Calculated properties

Task: estimate the r2SCAN result for near-interface H interstitial in Si$_{3}$N$_{4}$/Si(001) (bonded to 1 N (charge +1) or 1 Si (charge -1), 0.5 Å into Si from interface 1) (remark: one site in one model; one charge is only metastable; the H stays a proton, with its electrons on the stack's own atoms; its depth differs with its charge; the same calculation in HSE06 missed its lab check).
Answer: E(+1/0) − E$_{V}$, with E$_{V}$ of Si 0.83 eV

Task: estimate the HISS result for near-interface H interstitial in SiO$_{2}$/Si(110) (bonded to 1 O (charge +1) or 1 Si (charge -1), 0.0 Å into Si from interface 2) (remark: one site in one model; its depth differs with its charge; the same calculation in HSE06 missed its lab check).
Answer: E(+1/-1) − E$_{V}$, with E$_{V}$ of Si 1.09 eV